First-principles data

Compound & Space group & Method & Mean Bader charge on lanthanum atoms [e] & Mean Bader charge on gallium atoms [e] & Mean Bader charge on silicon atoms [e] \\
\hline
Ga1 La3 Si2 & #62 & DFT (r2SCAN) & 1.23 & -0.69 & -1.50 \\